DFT results

[RPBE//r2SCAN+rVV10] Cu(100) with a terrace Cl density of 1.0 per nm², etch step *CuCl + *Cl → CuCl2(g) (the Cu is an adatom, and takes Cl from the terrace), 1.01 nm² cell (remark: not checked against measurements; a higher saddle may lie on the way): reaction barrier = 0.15 eV, barrier for the reverse step, starting from the adsorbed products = 0.29 eV
[r2SCAN-D4//ωB97X-D3(BJ)] gaseous HfH⁺, singlet, cation of: hafnium monohydride: singlet–triplet electronic energy gap (ET − ES) = 0.05 eV
[TASK] interstitial H near the interfaces of the HfO₂/SiO₂/Si(110) structure, 1.7 Å into the amorphous SiO2 from interface 4, the lower (110) face of Si against SiO2, bonded to 1 O at charge +1, bonded to 2 Hf at charge -1 (remark: one site in one model; its depth differs with its charge; the same calculation in HSE06 missed its lab check): defect level (+1/-1) above EV of silicon = 0.54 eV
[r2SCAN+rVV10//rev-vdW-DF2] HCOOH* dissociation to COOH* and H* on the Ru(0001) surface with 1.9 preadsorbed EtCp ligands per nm², 1.59 nm² cell (remark: the same calculation in rev-vdW-DF2 missed its lab check on clean surfaces' barriers): energy barrier for the surface reaction from the adsorbed initial state = 0.15 eV, Ea of the reverse step, with the products adsorbed apart as the reference = 1.11 eV
[r2SCAN+rVV10] a free-standing (101) film of 2 cation layers cut from tetragonal (P42/nmc) HfO2, indexed on a 3.6 × 3.6 × 5.2 Å cell, with 4 H2O taken up on each face per 45 Å² cell (remark: not checked against measurements; it may have no barrier to the lower form; only metastable): mean bond length in cation plane 1 from each surface, averaged over both sides = 2.109 Å
[r2SCAN+rVV10] SnO₂ (anatase), stress-free, space group I41/amd, the ideal anatase cell's axes a ≤ b: unit-cell edge length a = 3.995 Å, lattice constant b = 3.995 Å, lattice parameter c = 10.173 Å, formula unit volume Vfu = 40.58 Å^3
[DFT (r2SCAN)] amorphous InGaZnO₄ quenched at 3 K/ps, In atom (neighbours O at 2.03, 2.11, 2.17 and 2.23 Å; H at 2.02 Å; nearest metal In at 3.14 Å; 2.02 Å from the defect) at an O vacancy holding one H (charge +1; as H on metal; the missing O was bonded to 3 In; nearest metals In at 2.1 Å, In at 2.1 Å, In at 2.2 Å, Zn at 2.9 Å and Ga at 3.4 Å) (remark: not checked against measurements; a learned potential made the glass; without the cell's charged background, about 0.2 eV higher per unit of positive charge; with the core hole its sign may differ): initial-state In 1s core-level binding energy shift relative to the In average in the defect-free film = 0.90 eV, initial-state chemical shift of the In 1s XPS binding energy from the same atom's defect-free value = 0.62 eV
[r2SCAN+rVV10//rev-vdW-DF2] bond scission of adsorbed CNH₂ that gives CNH* and H* on molybdenum (111) (remark: not checked against measurements): reaction energy E_rxn, non-interacting separate adsorbates = -0.50 eV